Calculations on InCu2BaS4 (space group I-42m) with HSE06 hybrid DFT (remark: doubtful: it includes the strain energy of another functional's geometry) yield a ΔH_f of -0.88 eV/atom.